Simulation summary

As1 Li1 Na2 Se4 (I-4, tetragonal) by HSE06 => formation enthalpy -0.80 eV atom⁻¹
Cu1 Ni2 Pt1 Ti4 (P4mm, tetragonal) by LDA (remark: doubtful: it includes the strain energy of another functional's geometry) => formation enthalpy -0.40 eV atom⁻¹
Cu2InGaSe4 (I-4) by HSE06 => formation enthalpy -0.52 eV atom⁻¹
Ag3 Pt1 Zn1 (Cm, monoclinic) by PET-MAD-S 1.6 (machine-learned potential) => formation enthalpy -0.08 eV atom⁻¹
Co1 Cr1 Pt6 (P4mm, tetragonal) by r²SCAN (remark: doubtful: it includes the strain energy of another functional's geometry) => formation enthalpy -0.22 eV atom⁻¹
Ga1 Mg1 Pd1 (P2_1/c, monoclinic) by rev-vdW-DF2 (remark: doubtful: it includes the strain energy of another functional's geometry) => formation enthalpy -0.48 eV atom⁻¹
Ti6C5Se (C2/m) by GGA-PBEsol => formation enthalpy -0.83 eV atom⁻¹
Hf1 Pt4 Se7 Te3 (P3m1, trigonal) by rev-vdW-DF2 => formation enthalpy -0.55 eV atom⁻¹
Al5 Co4 Pt1 (P4/mmm, tetragonal) by SevenNet-l3i5 (machine-learned potential) => formation enthalpy -0.71 eV atom⁻¹
Al2 Cu1 Ni2 Pt1 (Amm2, orthorhombic) by r²SCAN => formation enthalpy -0.52 eV atom⁻¹
Cr3 Sn1 (Pm-3n, cubic) by WC (remark: doubtful: it includes the strain energy of another functional's geometry) => formation enthalpy 0.30 eV atom⁻¹
Hf1 O7 Sn1 Sr3 (I4mm, tetragonal) by revTPSS (remark: doubtful: it includes the strain energy of another functional's geometry) => formation enthalpy -2.87 eV atom⁻¹
H1 I2 La1 (P6_3/mmc, hexagonal) by rev-vdW-DF2 => formation enthalpy -1.58 eV atom⁻¹
ordered NbSe0.5S0.5 (Cm, monoclinic) by SevenNet-l3i5 (machine-learned potential) => formation enthalpy -0.71 eV atom⁻¹
Cd2Mg4S5Se (P3m1) by r²SCAN => formation enthalpy -1.34 eV atom⁻¹
As1 Cu1 Zn1 (P6_3mc, hexagonal) by PET-OMat-S (machine-learned potential) => formation enthalpy -0.05 eV atom⁻¹